Computed values

Ti₂Mo₃Si₃ (space group Ibam, no. 72) by DFT (PBEsol) → elastic Debye temperature 571.8 K
Y2CdGe2 (space group P4/mbm) by DFT-LDA → density of states within about 0.4 eV of the Fermi level 0.326 states/eV per atom
YScIn₂N₄ (space group C2/m, no. 12) by HSE06 hybrid DFT (remark: doubtful: it includes the strain energy of another functional's geometry) → energy of formation -0.86 eV per atom
HfS₂Cl₂ (space group C2/m, no. 12) by r²SCAN+D3(BJ) → energy of formation -1.67 eV per atom
CaRh6As4 (space group P-6m2), neutral H interstitial, 33-atom cell by r2SCAN meta-GGA → density of states within about 0.4 eV of the Fermi level 0.438 states/eV per atom
LaNiRuGe2 (space group I-4m2), (100) surface, 8.1 Å film by HSE06 hybrid DFT → theoretical band gap 0.00 eV
FeAl₅Cd (space group Ama2, no. 40) by MACE-MPA-0 (machine-learned potential) → volume 15.8 Å³ per atom
WSTe, sheet by optPBE-vdW → electron affinity 3.98 eV
Ca5Cu2Cd (space group Fmmm), Al substituting for Cd, 1 in 4 by r2SCAN meta-GGA → substitution energy 0.27 eV
SrSnS2 (space group P21/m), (100) surface, 8.4 Å film by DFT-LDA → ionization potential 4.49 eV
Y2TeSe (space group P4mm), (110) surface, 8.7 Å film by DFT (PBEsol) → surface energy 0.50 J/m²
Y₂Cu₂GeSn (space group P3m1, no. 156) by r2SCAN meta-GGA → volume 20.2 Å³ per atom
KFeCr2O8 (space group C2/m), neutral Cr vacancy, 36-atom cell by HSE06 hybrid DFT (remark: not the ground state; doubtful: the cell isn't fully relaxed) → theoretical widest gap near the Fermi level 2.480 eV, theoretical gap between filled and empty levels 2.480 eV, net spin moment of the cell 13 μB, largest spin moment on one atom 4.148 μB
W₂Rh₉Zn (space group P4/mmm, no. 123), point defect Pd_Rh (site 4 of 4), x_Pd = 11.1% by r²SCAN+SOC → density of states within about 0.4 eV of the Fermi level 0.729 states/eV per atom
MgV₂O₂F₈, point defect Va_F⁰ (site 2 of 3) in a sheet, 26-atom supercell by r²SCAN+D3(BJ)-ATM → net spin moment of the cell 1 μB, largest spin moment on one atom 0.412 μB
SrPtZn (space group P-6m2) by r²SCAN+rVV10 → density of states within about 0.4 eV of the Fermi level 0.370 states/eV per atom
CsCrTe₂ (space group R3m, no. 160) by HSE06 hybrid DFT → theoretical widest gap near the Fermi level 0.841 eV, theoretical gap between filled and empty levels 0.841 eV, largest spin moment on one atom 3.437 μB
CuTa₂O₆ (space group P-1, no. 2), (001)-oriented surface, t_film = 11.9 Å by r2SCAN meta-GGA (remark: not the ground state) → net moment 0.11 μB per atom
Ta₂V₂CN₃ (space group P3m1, no. 156) by DFT (PBEsol) → elastic constant C33 416.9 GPa, elastic constant C44 23.78 GPa, Poisson's ratio (Hill average) 0.431, longitudinal speed of sound in a polycrystal 5.578 km/s, transverse speed of sound in a polycrystal 1.937 km/s, elastic Debye temperature 287.6 K
TaTi₃C₄ (space group Cmmm, no. 65), point defect Sc_Ti (site 1 of 2), 1-in-12 replacement by r2SCAN meta-GGA → density of states within about 0.4 eV of the Fermi level 0.198 states/eV per atom
K₂Zn₃O₄ (space group C2/c, no. 15) by HSE06 hybrid DFT → theoretical widest gap near the Fermi level 3.122 eV, theoretical gap between filled and empty levels 3.122 eV
Lu₂In₄C₃At₆ (space group C2/m, no. 12) by r²SCAN+D3(BJ) → mean distance from Lu to its 3 nearest neighbours 2.485 Å, mean distance from In to its 3 nearest neighbours 2.513 Å
Sc2Ga3AlN6 (space group C2/m), (100) surface, 9.1 Å film by r²SCAN+SOC → surface energy 2.21 J/m²
Au₃In₂Sb (space group Cmcm, no. 63), (010)-oriented surface, t_film = 3.7 Å by PET-OMat-S (machine-learned potential) → surface energy 0.39 J/m²